{"compound": "ordered Hf0.5Zr0.5O2", "space_group": "Pc", "system": "Hf vacancy defect (Vac_{Hf}), M_tot = 1 μ_B at q = -3, M_tot = 0 μ_B at q = -4", "method": "HSE06", "remark": "one charge is never the lowest (negative U); the carrier changes its orbital on the way; such barriers missed their lab check, and real ones can be far lower", "classical electron-capture energy barrier from the crossing of the configuration-coordinate curves, initial charge -3 [eV]": 0.79, "nonradiative electron capture barrier in the Marcus approximation, charge state -3 before capture [eV]": 0.91}
{"compound": "all-amorphous HfO2-on-In3GaZn2O8 stack", "system": "O atom (bonded to 1 Zn at 1.95 Å and 2 Hf at 2.09 to 2.16 Å; 3.1 Å from the defect's centre; 0.2 Å into the amorphous HfO2 from the interface) at interstitial O (charge -2; 0.8 Å into the amorphous In3GaZn2O8 from the interface) in a stack", "method": "r2SCAN ΔSCF on HSE06 geometries", "remark": "atoms' shifts narrowly missed their lab check; one small model of the interface; includes a wider rearrangement of the stack", "EB(O 1s, with defect) − EB(O 1s, same atom without defect) [eV]": -0.24}